Crystal	Symmetry	Case	Theory	Remark	Result
SiOC(CH3)(CHC(CH3)(O)) adsorbate on the Si-terminated (111) surface of NiSi2	-	-	rev-vdW-DF2	-	O-Si bond length within the adsorbate 1.67 Å
gaseous P(CF3)2	-	name: bis(trifluoromethyl)phosphorus	ωB97M-V without VV10//ωB97X-D3(BJ)	-	dipole moment 1.46 D
GaN	P63mc	interstitial Cu at the threading mixed (a+c) dislocation, Burgers vector 1/3⟨11-23⟩, line along [0001], glide plane (1-100), lowest core structure found, one defect per 10.4 Å of line	DFT-r2SCAN	not checked against measurements	transition level above the bulk valence band (+1/0, at the core) 1.43 eV; transition level above the bulk valence band (0/-1, at the core) 1.44 eV
reaction [Al(OH)3–NH2]⁻(aq) + HF(aq) (Al–N cleavage, cluster model of AlN in alkali)	-	3 further explicit waters, etchant at 1 mol/L, a path on which the metal first binds the new group	r2SCAN-D4/SMD//B3LYP-D4	this method missed its lab check; the metal has fewer neighbors than in many solids, so may react far more easily than its film; the metal may hold too few waters; ωB97M-V's barriers on metals are below measured ones	Gibbs energy barrier at 25 °C (largest rise from the reactants or any minimum reached first) 13.4 kJ/mol; log10 of the Eyring rate per bond in s⁻¹ (25 °C, 1 mol/L of etchant) 10.4
La_Hf–V_O complex at the 180° (100) domain wall in orthorhombic Pca2_1 HfO2	-	with the tetragonal pattern reversed and the polar layers in register, charge +1, defect at (0, 0, 0) and (0.25, -0.25, -0.25) of the non-polar parent's cell, 3-fold O site, one defect per 51 Å² of wall	HSE06 on r2SCAN+rVV10 geometries	not checked against measurements; the wall slides freely from some places; the wall is held partway through a step, so it depends on the defects' spacing; uncorrected for its images' field, which can attract the wall	binding energy to the wall (positive if they attract) 1.021 eV
gaseous C20H34Ge2N4 (SMILES CC[N]1[Ge][N](CC)c2cc3c(cc21)[N](CC(C)(C)C)[Ge][N]3CC(C)(C)C)	-	from the crystal with space group P21/c, 4 formula units per primitive cell	rev-vdW-DF2	-	dipole moment 0.70 D; mean Ge-N bond length 1.886 Å
decomposition of surface-bound CH3C(CH3)C(CH3)CH3 to surface-bound CH3C(CH2)C(CH3)CH3 and hydrogen adatom on Ru(10-11)	-	-	optB88-vdW//rev-vdW-DF2	not checked against measurements	reaction energy (each species adsorbed separately) -0.46 eV
splitting of CH2CH* into co-products CH2* and CH* on the (111) face of copper	-	-	optB88-vdW//rev-vdW-DF2	not checked against measurements	reaction energy (each species adsorbed separately) 1.50 eV
4H-SiC(11-20) with all other sites capped by H	-	reaction CH3* + H* → CH4(g) (recombinative desorption) at two bonded surface atoms (Si-CH3 and C-H), 1.07 nm² cell	rev-vdW-DF2//r2SCAN+rVV10	not checked against measurements	reaction energy (to the separated products) 2.57 eV; reaction energy (to the adsorbed products, before desorption) 2.40 eV; desorption energy of the gaseous product 0.17 eV
Sr/Sn co-substituted wurtzite GaN with cation-site fractions of 8.33% Sr and 8.33% Sn	-	stress-free, one quasi-random Ga40Sr4Sn4N48 cell, uniform polarization reversal through the layered hexagonal structure	HSE06 on r2SCAN+rVV10 geometries	not checked against measurements	switching barrier 428.7 meV per formula unit
gas-phase reaction P(NEt2)3 → P(NEt2)2 + NEt2	-	-	CCSD(T)//PBE0-D3(BJ)	not checked against measurements	bond dissociation enthalpy at 298 K 282.3 kJ/mol
Al(Me-amd)Cl2 adsorbed on Al/Co-terminated CoAl(110)	-	Me-amd: N,N'-dimethylacetamidinate	rev-vdW-DF2	-	zero-point energy change on adsorption 0 eV; net Bader charge on the adsorbate -0.22 e; work function change on adsorption (one adsorbate per 0.91 nm²) -0.78 eV; highest harmonic wavenumber of the adsorbate 3054 cm-1
H/Si(111) at a coverage of one H on every top-layer Si atom	-	etch step (*Si)SiH2(OH) + H2O(g) → *SiH + SiH2(OH)2(g) (H2O breaking the last Si-Si back bond), 1.15 nm² cell	transition-state theory on HSE06-D3(BJ)//r2SCAN+rVV10 with a CCSD(T) cluster correction	r2SCAN+rVV10 missed its lab check on barriers	log10 of the rate of crossing the barrier in s⁻¹ (from the gas at 1 Torr, per free site, 25 °C) -18.4; log10 of the rate of crossing the barrier in s⁻¹ (from the gas at 1 Torr, per free site, 250 °C) -9.6; log10 of the rate of crossing the barrier in s⁻¹ (from the gas at 1 Torr, per free site, 600 °C) -4.7; log10 of the rate constant of crossing the barrier in s⁻¹ (from the adsorbed state, 25 °C) -13.8; log10 of the rate constant of crossing the barrier in s⁻¹ (from the adsorbed state, 250 °C) -3.0; log10 of the rate constant of crossing the barrier in s⁻¹ (from the adsorbed state, 600 °C) 2.7
atomic H adsorbed on amorphous HfO2 with 6.7 F per nm²	-	coverage 0.84 per nm²	ωB97M-V//r2SCAN+rVV10	not checked against measurements; one small patch, and a learned potential made the glass; the surface is metastable, as it has a lower form	adsorption energy (negative if bound) -0.66 eV; adsorption energy (against half a free H2 molecule) 1.69 eV
OH-terminated amorphous Al2O3 (7.2 OH nm⁻²)	-	C atom (bonded to 2 H, C and Si) of intact adsorbed Si(nPr)Cl3, coverage 0.90 per nm²	HSE06 ΔSCF on r2SCAN+rVV10 geometries	not checked against measurements; one small patch, and a learned potential made the glass; the surface is metastable, as it has a lower form; at best metastable, as a reacted form is lower; a bond of the surface opens	core-level C 1s binding-energy shift (relative to C bonded to 2 H, C and Si in gaseous Si(nPr)Cl3) -1.32 eV
a-Si3N4 surface bearing 4.3 NH2 groups and 4.3 NH groups per nm²	-	reaction [C2H2N3]* + Ru(tmm)(CO)3 → [C2H2N3]Ru(tmm)(CO)2* + CO (Ru(tmm)(CO)3 = tricarbonyl(trimethylenemethane)ruthenium) at a full inhibitor layer of 1,2,4-triazole (bound by triazole + NH2* → C2H2N3* + NH3; 3.4 per nm²), less one molecule per cell,, 1.16 nm² cell, gas at 10 Pa	transition-state theory on rev-vdW-DF2//r2SCAN+rVV10	not checked against measurements; from a constrained structure, not a true saddle; its edge-sharing tetrahedra may be unusually reactive; one patch of a glass that a learned potential made; the slab has a lower form; with estimated vibrations	Arrhenius activation energy of the reaction from the adsorbed state (250 °C) 1.04 eV; log10 of the rate constant of the reaction from the adsorbed state in s⁻¹ (250 °C) 3.4; log10 of the reverse rate constant in s⁻¹ (250 °C) 11.6; log10 of the reaction probability per collision (250 °C) -8.5